hydroxylated hexagonal La2O3(0001), with 10.0 OH per nm², surface O atom (bonded to H and 2 La, and to Ta of the adsorbate; 0.1 Å above the adsorbate-free surface's top heavy atom) beside the adsorbed product of the step O-Ta(NtBu)(NEt2)2* + H2O → O-Ta(NtBu)(NEt2)(OH)* + HNEt2 (earlier: Ta(NtBu)(NEt2)3 binds at O-H and loses NEt2 as HNEt2), coverage 0.83 per nm²
functional: r2SCAN ΔSCF on r2SCAN+rVV10 geometries
remark: its lab check passed, but had no case like this; one of several forms of this termination; the surface is metastable, as it has a lower form; the substrate's O line converged slowly; the product may have lower forms; a little less sure, as it converged slowly
O 1s core-level shift with respect to the substrate line: 2.67 eV
final-state (screening) contribution to the O 1s binding energy shift from the substrate line: 1.24 eV

amorphous Ga-Zn-O with Ga:Zn = 1:1, O atom (neighbours Ga at 1.83 Å (which has 4 O), Zn at 1.95 Å (4 O), Zn at 1.96 Å (4 O); 3.17 Å from the defect) at an O vacancy holding one H (charge -1; as H on metal; the missing O was bonded to 2 Ga and 1 Zn; nearest metals Ga at 1.8 Å, Ga at 1.8 Å, Zn at 2.4 Å, Zn at 3.0 Å and Zn at 3.3 Å)
functional: HSE06 ΔSCF on r2SCAN geometries
remark: not checked against measurements; a learned potential made the glass; metals trap two of the electrons; without the cell's charged background, about 0.2 eV higher per unit of positive charge
ΔBE(O 1s) relative to the O mean in the defect-free film: -0.57 eV

(001)Si/HfSiO4 structure, O atom (bonded to 2 Hf at 1.92 to 1.93 Å with an angle of 135°; 1.2 Å from the defect's centre; 2.5 Å into the amorphous HfSiO4 from the interface) at an O vacancy (charge 0; 2.8 Å into the amorphous HfSiO4 from the interface) in a stack
functional: r2SCAN ΔSCF on HSE06 geometries
remark: atoms' shifts narrowly missed their lab check; one small model of the interface; includes a wider rearrangement of the stack; atoms move off their sites
O 1s BE shift vs. the same atom without the defect: -0.81 eV

amorphous In-Ga-Zn oxide (In:Ga:Zn = 1:2:1), O atom (neighbours Ga at 1.85 Å (which has 4 O), Zn at 1.92 Å (4 O), In at 2.06 Å (4 O); 3.03 Å from the defect) at an O vacancy (charge 0; the missing O was bonded to 1 In, 1 Ga and 1 Zn; nearest metals Ga at 1.7 Å, Zn at 1.7 Å, In at 2.9 Å, Ga at 3.1 Å and Ga at 3.2 Å)
functional: HSE06 ΔSCF on r2SCAN geometries
remark: not checked against measurements; a learned potential made the glass; includes a lasting rearrangement of the glass
ΔBE(O 1s) relative to the O mean in the defect-free film: 0.67 eV

amorphous In-Ga-O with In:Ga = 1:2, O atom (neighbours Ga at 1.83 Å (which has 4 O), Ga at 1.93 Å (4 O), Ga at 1.94 Å (5 O)), undefected host, quenched structure no. 6
functional: HSE06 ΔSCF on r2SCAN geometries
remark: not checked against measurements; a learned potential made the glass
ΔBE(O 1s) relative to the O mean in the defect-free film: 0.66 eV

m-HfO2(001) on a-SiO2, O atom (bonded to 1 Si at 1.69 Å and 2 Hf at 2.14 to 2.19 Å; 2.7 Å from the defect's centre; 0.1 Å into the monoclinic HfO2 from the interface) at an O vacancy with added N (charge -1; 0.3 Å into the monoclinic HfO2 from the interface) in a stack
functional: HSE06 ΔSCF
remark: atoms' shifts narrowly missed their lab check; one small model of the interface
O 1s core-level shift relative to the mean binding energy inside the defect-free monoclinic HfO2: 0.48 eV

amorphous Ga-Zn oxide (Ga:Zn = 1:5), O atom (neighbours Ga at 1.92 Å (which has 3 O), Zn at 1.92 Å (4 O), Zn at 2.11 Å (4 O), Zn at 2.16 Å (5 O); 2.72 Å from the defect) at an O vacancy holding one H (charge -1; as H on metal; the missing O was bonded to 1 Ga and 2 Zn; nearest metals Ga at 1.5 Å, Zn at 1.5 Å, Zn at 1.9 Å, Zn at 3.1 Å and Zn at 3.2 Å)
functional: r2SCAN ΔSCF
remark: not checked against measurements; a learned potential made the glass; it may ionize in a larger cell; metals trap two of the electrons, and in HSE06 such forms are almost never as stable as charge +1; without the cell's charged background, about 0.2 eV higher per unit of positive charge
ΔBE(O 1s) relative to the O mean in the defect-free film: -0.42 eV

a-Al2O3 on a-In3GaZn2O8, O atom (bonded to 2 Al at 1.70 to 1.72 Å with an angle of 145°; 2.6 Å from the defect's centre; 1.8 Å into the amorphous Al2O3 from the interface) at an O vacancy (charge 0; 0.6 Å into the amorphous In3GaZn2O8 from the interface) in a stack
functional: HSE06 ΔSCF
remark: atoms' shifts narrowly missed their lab check; one small model of the interface
O 1s BE shift vs. the same atom without the defect: 0.05 eV

2H-tungsten(IV) selenide, O at the Se position adjacent to Ta at the W position, 2H polytype, at the measured lattice, charge -1, atom: O with 2 W at 2.07 Å and 1 Ta at 2.08 Å, part of the defect
functional: HSE06 ΔSCF on r2SCAN geometries
remark: such values missed their lab check
O 1s core-level binding energy shift relative to substitutional O on the Se site in charge state 0: -0.58 eV

Ru(0001)/amorphous SiO2/Ru(0001) with an excess of 1.1 O atoms nm⁻², O atom (bonded to 1 Nb at 1.80 Å and 1 Ru at 2.05 Å with an angle of 98°; bonded to the added Nb; 2.1 Å into the amorphous SiO2 from the electrode's outer plane) at Nb on Si's site (2.5 Å into the amorphous SiO2 from the electrode's outer plane) in a stack
functional: r2SCAN ΔSCF
remark: atoms' shifts narrowly missed their lab check; one small model of the interface
O 1s BE shift vs. the same atom without the defect: 0.46 eV

Si(111), with one Cl on each top Si atom, O atom (bonded to 2 Si of the surface) of reacted H2O2 (split into H2O (with no bond to the surface) and O (on Si)), coverage 0.87 per nm²
functional: PBEsol ΔSCF on r2SCAN+rVV10 geometries
remark: not checked against measurements; other products may be lower
ΔBE(O 1s) vs. O bonded to H and O in H2O2(g): -4.23 eV

amorphous Ga-Zn oxide (Ga:Zn = 2:1), O atom (neighbours Ga at 1.80 Å (which has 4 O), Ga at 1.85 Å (3 O), Zn at 1.92 Å (4 O); 2.8 Å from the defect) at an O vacancy holding one H (charge -1; as H on metal; the missing O was bonded to 3 Ga; nearest metals Ga at 1.6 Å, Ga at 1.7 Å, Ga at 2.2 Å, Zn at 3.3 Å and Ga at 3.5 Å)
functional: LAK ΔSCF on r2SCAN geometries
remark: not checked against measurements; a learned potential made the glass; metals trap two of the electrons; without the cell's charged background, about 0.2 eV higher per unit of positive charge
ΔBE(O 1s) relative to the O mean in the defect-free film: -0.51 eV

Al2O3-covered 4H-SiC(0001), O atom (bonded to 3 Al at 1.74 to 1.92 Å; 2.2 Å from the defect's centre; 5.0 Å into the amorphous Al2O3 from the interface at the Si face (0001) of 4H-SiC) at an O vacancy (charge +2; 5.3 Å into the amorphous Al2O3 from the interface at the C face (000-1) of 4H-SiC) in a stack
functional: PBEsol ΔSCF on HSE06 geometries
remark: atoms' shifts narrowly missed their lab check; one small model of the interface; includes a wider rearrangement of the stack; not converged with the cell's size
core-level shift (CLS) of O 1s from its mean binding energy inside the pristine (defect-free) amorphous Al2O3: 0.93 eV
oxygen 1s chemical shift excluding final-state screening, referred to the average photoemission line inside the amorphous Al2O3 film without the defect: 0.99 eV

a-InGaZnO (In:Ga:Zn = 4:1:1), O atom (of a hydroxyl; neighbours In at 2.21 Å (which has 5 O), In at 2.39 Å (5 O), In at 2.41 Å (5 O); H at 0.968 Å; 0.97 Å from the defect) at interstitial H (charge -1; as a hydroxyl; nearest metals In at 2.6 Å, In at 2.7 Å, In at 2.7 Å, In at 2.7 Å and In at 2.7 Å)
functional: LAK ΔSCF on r2SCAN geometries
remark: a learned potential made the glass; the structure isn't a minimum in HSE06; it may ionize in a larger cell; metals trap two of the electrons, and in HSE06 such forms are almost never as stable as charge +1; without the cell's charged background, about 0.2 eV higher per unit of positive charge
ΔBE(O 1s) relative to the O mean in the defect-free film: 1.43 eV

single-layer WSe2 with an amorphous HfO2 overlayer, O atom (bonded to 3 Hf at 2.03 to 2.24 Å; 2.1 Å from the defect's centre; 1.3 Å into the amorphous HfO2 from the interface) at an O vacancy (charge 0; 1.5 Å into the amorphous HfO2 from the interface) in a stack
functional: HSE06 ΔSCF on HSE06+D3(BJ) geometries
remark: atoms' shifts narrowly missed their lab check; one small model of the interface
core-level shift (CLS) of O 1s from its mean binding energy inside the pristine (defect-free) amorphous HfO2: -0.72 eV

Mo(110)/amorphous SiO2/Mo(110) with an excess of 1.8 O atoms nm⁻², O atom (bonded to 2 Si at 1.62 Å and 1 La at 2.91 Å; bonded to the added La; 3.8 Å into the amorphous SiO2 from the electrode's outer plane) at La on Mo's site (1.6 Å into the amorphous SiO2 from the electrode's outer plane) in a stack
functional: PBEsol ΔSCF on r2SCAN geometries
remark: atoms' shifts narrowly missed their lab check; one small model of the interface; the stack has a lower, rebuilt form; includes a wider rearrangement of the stack; atoms move off their sites; the shift's zero is unsure by a few tenths of an eV
ΔBE(O 1s) vs. the defect-free a-SiO2 average at 3–5.5 Å from the metal: 0.62 eV
O 1s initial-state BE shift relative to the average for atoms between 3 and 5.5 Å from the metal in pristine amorphous SiO2: 0.63 eV
screening part of the O 1s XPS chemical shift, measured from the mean line position 3–5.5 Å away from the metal in amorphous SiO2 with the defect absent: -0.01 eV

non-crystalline Al2O3 on the (-201) plane of beta-phase Ga2O3, O atom (bonded to 3 Al at 1.78 to 1.93 Å; 2.3 Å from the defect's centre; 4.6 Å into the amorphous Al2O3 from the other interface) at an O vacancy (charge 0; 5.4 Å into the amorphous Al2O3 from the interface) in a stack
functional: HSE06 ΔSCF
remark: atoms' shifts narrowly missed their lab check; one small model of the interface; the glass has partly ordered; includes this model's interface dipole
core-level O 1s binding-energy shift relative to the mean line inside the β-Ga2O3 without the defect: -0.57 eV

boron nitride (BN) (#216), O at the N position adjacent to Si at the B position, charge 0, atom: O with 2 B at 1.44 Å and 1 Si at 1.68 Å, part of the defect
functional: HSE06 ΔSCF on r2SCAN geometries
remark: such values missed their lab check
O 1s core-level binding energy shift relative to substitutional O on the N site in charge state +1: -2.38 eV

a-InGaZnO (In:Ga:Zn = 3:1:1), O atom (neighbours Zn at 1.91 Å (which has 4 O), In at 2.08 Å (5 O), In at 2.15 Å (5 O); 2.53 Å from the defect) at interstitial H (charge -1; as H on metal; nearest metals In at 1.9 Å, In at 2.2 Å, Ga at 2.8 Å, Zn at 2.9 Å and In at 2.9 Å)
functional: LAK ΔSCF on r2SCAN geometries
remark: not checked against measurements; a learned potential made the glass; usually not the lowest form at this charge; without the cell's charged background, about 0.2 eV higher per unit of positive charge
ΔBE(O 1s) relative to the O mean in the defect-free film: -0.65 eV

a-InGaZnO (In:Ga:Zn = 10:1:1), O atom (of a hydroxyl; neighbours In at 2.13 Å (which has 5 O), In at 2.16 Å (6 O); H at 0.986 Å; 0.99 Å from the defect) at interstitial H (charge -1; as a hydroxyl; nearest metals In at 2.4 Å, In at 2.5 Å, In at 2.7 Å, In at 2.9 Å and Ga at 3.2 Å)
functional: r2SCAN ΔSCF
remark: a learned potential made the glass; it may ionize in a larger cell; metals trap two of the electrons, and in HSE06 such forms are almost never as stable as charge +1; includes a lasting rearrangement of the glass; without the cell's charged background, about 0.2 eV higher per unit of positive charge
ΔBE(O 1s) relative to the O mean in the defect-free film: 0.93 eV

monoclinic hafnium dioxide, N at the O position adjacent to Sr at the Hf position, charge +3, on the O site with 3 Hf at 2.04 to 2.14 Å, atom: O with 1 N at 1.27 Å, 2 Hf at 2.24 to 2.63 Å and 1 Sr at 2.40 Å, 1.3 Å from the defect
functional: HSE06 ΔSCF on r2SCAN geometries
remark: such values missed their lab check
ΔE_B(O 1s) relative to the same site in the perfect lattice: 5.03 eV
O 1s XPS chemical shift vs. the mean of all oxygen sites in the defect-free crystal: 4.77 eV

a-InGaZnO (In:Ga:Zn = 1:4:1), O atom (neighbours Ga at 1.87 Å (which has 4 O), Ga at 1.90 Å (5 O), Zn at 2.00 Å (4 O)), undefected host, quenched structure no. 4
functional: r2SCAN ΔSCF
remark: not checked against measurements; a learned potential made the glass
ΔBE(O 1s) relative to the O mean in the defect-free film: -0.32 eV

bare θ-TaN(0001), ending in Ta, O atom (in C3H7O; bonded to C, and to 3 Ta of the surface) of reacted iPrOH (split into C3H7O (on Ta) and H (on Ta)), coverage 1.12 per nm²
functional: r2SCAN ΔSCF on r2SCAN+rVV10 geometries
remark: not checked against measurements; the surface is metastable, as it has a lower form; other products may be lower
core-level O 1s binding-energy shift (relative to O bonded to H and C in gaseous iPrOH, after adding the adsorbate-free surface's work function): -0.90 eV
initial-state part of the O 1s shift (relative to O bonded to H and C in gaseous iPrOH, after adding the adsorbate-free surface's work function): 3.14 eV
final-state (screening) part of the O 1s shift (relative to O bonded to H and C in gaseous iPrOH, after adding the adsorbate-free surface's work function): -4.04 eV

m-zirconium oxide, La at the Zr position adjacent to H at an interstitial site, charge 0, atom: O with 1 H at 0.98 Å, 2 Zr at 2.20 Å, 1 La at 2.46 Å and 1 O at 2.55 Å, 1.0 Å from the defect
functional: HSE06 ΔSCF on r2SCAN geometries
remark: such values missed their lab check
ΔE_B(O 1s) relative to the same site in the perfect lattice: 1.84 eV
O 1s XPS chemical shift vs. the mean of all oxygen sites in the defect-free crystal: 1.59 eV